Calculated properties

Formula & Space group & Case & Method & Remark & Result \\
\hline
4H-SiC & P63mc & neutral C vacancy (site 2 of 2), 72-atom cell & HSE06 & doubtful & net spin moment of the cell 0.500 μB; largest spin moment on one atom 0.060 μB \\
Si$_{3}$Ge$_{3}$N$_{8}$ & Cc & O-for-N substitution (site 4 of 8), sublattice concentration 1/16 & PBEsol & - & net spin moment of the cell 1 μB; largest spin moment on one atom 0.132 μB \\
cubic perovskite potassium trifluoronickelate & Pm$\bar{3}$m & Au-for-Ni substitution, sublattice concentration 1/6 & LDA & - & net spin moment of the cell 1.042 μB; largest spin moment on one atom 1.459 μB \\
CaCdMo2O8 & I-4 & V substituting for Mo (site 2 of 2), 1 in 4 & PBEsol+U & - & net spin moment of the cell 1 μB; largest spin moment on one atom 0.173 μB \\
InGa$_{2}$N$_{3}$ & P3m1 & neutral In vacancy (site 2 of 2), 36-atom supercell & PBE0 & - & net spin moment of the cell 3 μB; largest spin moment on one atom 0.542 μB \\
LuScSi$_{2}$O$_{7}$ & C2 & neutral Si vacancy, 33-atom supercell & r²SCAN+rVV10 & - & net spin moment of the cell 4 μB; largest spin moment on one atom 0.871 μB \\
chromium(VI) oxide (CrO$_{3}$) & Ama2 & Cl-for-O substitution (site 3 of 3), sublattice concentration 1/24 & r²SCAN+rVV10 & - & net spin moment of the cell 1 μB; largest spin moment on one atom 0.334 μB \\
marcasite-type osmium diphosphide & - & neutral antisite Os on the P sublattice, 24-atom supercell & PBE & - & net spin moment of the cell 0.999 μB; largest spin moment on one atom 0.580 μB \\
AlGaN$_{2}$ & P3m1 & Ti-for-Al substitution (site 3 of 3), 16.7% Ti doping & PBE & doubtful & net spin moment of the cell 0.241 μB; largest spin moment on one atom 0.134 μB \\
W$_{2}$MoS$_{5}$Se & - & P-for-S substitution (site 4 of 5) in a sheet, sublattice concentration 1/15 & PBE & doubtful: the moment doesn't fit the electron count, so bands are partly filled on this k-mesh & net spin moment of the cell 0.869 μB; largest spin moment on one atom 0.097 μB \\
ScInN$_{2}$ & R$\bar{3}$m & neutral Sc vacancy, 28-atom supercell & mBJ & doubtful & net spin moment of the cell 3 μB \\
Rb$_{3}$Cr$_{2}$Cl$_{9}$ & P6$_{3}$/mmc & Se-for-Cl substitution (4-fold site), sublattice concentration 1/18 & LAK & doubtful & net spin moment of the cell 11 μB; largest spin moment on one atom 2.924 μB \\
In$_{6}$AsSb$_{5}$ & P3m1 & neutral antisite Sb on the In sublattice (site 6 of 6), 36-atom supercell & PBEsol & doubtful & net spin moment of the cell 0.445 μB; largest spin moment on one atom 0.044 μB \\
PbSb2O6-type strontium metaantimonate & - & neutral Sb vacancy, 27-atom supercell & PBEsol & - & net spin moment of the cell 5 μB; largest spin moment on one atom 0.607 μB \\
W$_{3}$MoS$_{3}$Se$_{5}$ & P3m1 & P-for-Se substitution (site 4 of 5), sublattice concentration 1/15 & PBE+D3(BJ) & doubtful & net spin moment of the cell 0.187 μB; largest spin moment on one atom 0.028 μB \\
aluminium antimonide (AlSb) & I$\bar{4}$m2 & neutral Al vacancy, +1.6% biaxial strain in the (001) plane, 54-atom supercell & PBEsol & doubtful: the moment doesn't fit the electron count, so bands are partly filled on this k-mesh & net spin moment of the cell 0.741 μB; largest spin moment on one atom 0.045 μB \\
rutile-type manganese difluoride & - & Cr-for-Mn substitution, sublattice concentration 1/8 & r2SCAN & - & net spin moment of the cell 1 μB; largest spin moment on one atom 4.606 μB \\
BVO4 & I-4 & F substituting for O, 1 in 16 & PBEsol & - & net spin moment of the cell 1 μB \\
matlockite-type barium hydride chloride & - & neutral H vacancy, 24-atom supercell & PBEsol & - & net spin moment of the cell 1 μB; largest spin moment on one atom 0.029 μB \\
Hf$_{5}$SiN$_{8}$ & F$\bar{4}$3m & neutral Hf vacancy (4-fold site), 28-atom supercell & PBE & doubtful: the moment doesn't fit the electron count, so bands are partly filled on this k-mesh & net spin moment of the cell 2.296 μB; largest spin moment on one atom 0.318 μB \\
2H-SnS2 & P-3m1 & Sb substituting for Sn, 1 in 9 & PBEsol+D3(BJ) & doubtful & net spin moment of the cell 0.466 μB; largest spin moment on one atom 0.061 μB \\
half-Heusler lithium zinc antimonide & - & Sn-for-Sb substitution, sublattice concentration 1/8 & mBJ & doubtful & net spin moment of the cell 0.404 μB; largest spin moment on one atom 0.079 μB \\
InGaPAs & R3m & neutral antisite In on the As sublattice, -0.75% biaxial epitaxial strain on (0001) (ordered-phase indexing), 28-atom simulation cell & PBE & doubtful & net spin moment of the cell 0.258 μB; largest spin moment on one atom 0.018 μB \\
silver diphosphide (AgP$_{2}$) & P2$_{1}$/c & neutral P vacancy (5-fold site), 24-atom supercell & PBE+D3 & doubtful: the moment doesn't fit the electron count, so bands are partly filled on this k-mesh & net spin moment of the cell 0.577 μB; largest spin moment on one atom 0.169 μB \\